{"formula": "Sr2PtGa10", "sg": "I4/mmm", "xc": "r2SCAN", "volume-specific absorption cross-section σ_abs/V of a small sphere in H₂O (400–700 nm) [μm²/μm³]": 12, "volume-specific absorption cross-section σ_abs/V of a small sphere in H₂O (700–1350 nm) [μm²/μm³]": 5.6}
{"formula": "In3Sb2", "sg": "P-3m1", "xc": "r2SCAN+rVV10", "volume-specific absorption cross-section σ_abs/V of a small sphere in H₂O (400–700 nm) [μm²/μm³]": 10, "volume-specific absorption cross-section σ_abs/V of a small sphere in H₂O (700–1350 nm) [μm²/μm³]": 3.1}
{"formula": "SrCa2LaAg4", "sg": "R-3m", "xc": "r2SCAN", "volume-specific absorption cross-section σ_abs/V of a small sphere in H₂O (400–700 nm) [μm²/μm³]": 35, "volume-specific absorption cross-section σ_abs/V of a small sphere in H₂O (700–1350 nm) [μm²/μm³]": 12}
{"formula": "La3SbSe2", "sg": "P-3m1", "xc": "r2SCAN+rVV10", "volume-specific absorption cross-section σ_abs/V of a small sphere in H₂O (400–700 nm) [μm²/μm³]": 15, "volume-specific absorption cross-section σ_abs/V of a small sphere in H₂O (700–1350 nm) [μm²/μm³]": 20}
{"formula": "Mo2Rh", "sg": "I4/mmm", "xc": "r2SCAN", "volume-specific absorption cross-section σ_abs/V of a small sphere in H₂O (400–700 nm) [μm²/μm³]": 7.4, "volume-specific absorption cross-section σ_abs/V of a small sphere in H₂O (700–1350 nm) [μm²/μm³]": 2.6}
{"formula": "Y4CuAg2Zn", "sg": "R-3m", "xc": "r2SCAN", "volume-specific absorption cross-section σ_abs/V of a small sphere in H₂O (400–700 nm) [μm²/μm³]": 27, "volume-specific absorption cross-section σ_abs/V of a small sphere in H₂O (700–1350 nm) [μm²/μm³]": 8.5}
{"formula": "SrLa2Bi9", "sg": "P4/mmm", "xc": "r2SCAN+rVV10", "volume-specific absorption cross-section σ_abs/V of a small sphere in H₂O (400–700 nm) [μm²/μm³]": 14, "volume-specific absorption cross-section σ_abs/V of a small sphere in H₂O (700–1350 nm) [μm²/μm³]": 3.4}
{"formula": "SrLa2", "sg": "P-3m1", "xc": "r2SCAN", "volume-specific absorption cross-section σ_abs/V of a small sphere in H₂O (400–700 nm) [μm²/μm³]": 23, "volume-specific absorption cross-section σ_abs/V of a small sphere in H₂O (700–1350 nm) [μm²/μm³]": 4.8}
{"formula": "YMg8Zn4", "sg": "I4/mmm", "xc": "r2SCAN", "volume-specific absorption cross-section σ_abs/V of a small sphere in H₂O (400–700 nm) [μm²/μm³]": 9.2, "volume-specific absorption cross-section σ_abs/V of a small sphere in H₂O (700–1350 nm) [μm²/μm³]": 2.8}
{"formula": "NbPd4Au3", "sg": "I4/mmm", "xc": "r2SCAN", "volume-specific absorption cross-section σ_abs/V of a small sphere in H₂O (400–700 nm) [μm²/μm³]": 11, "volume-specific absorption cross-section σ_abs/V of a small sphere in H₂O (700–1350 nm) [μm²/μm³]": 2.6}
{"formula": "SrCrNiAs2", "sg": "I-4m2", "xc": "r2SCAN", "volume-specific absorption cross-section σ_abs/V of a small sphere in H₂O (400–700 nm) [μm²/μm³]": 15, "volume-specific absorption cross-section σ_abs/V of a small sphere in H₂O (700–1350 nm) [μm²/μm³]": 7.1}
{"formula": "BaCaIr2Si2", "sg": "P4mm", "xc": "r2SCAN+rVV10", "volume-specific absorption cross-section σ_abs/V of a small sphere in H₂O (400–700 nm) [μm²/μm³]": 21, "volume-specific absorption cross-section σ_abs/V of a small sphere in H₂O (700–1350 nm) [μm²/μm³]": 6.7}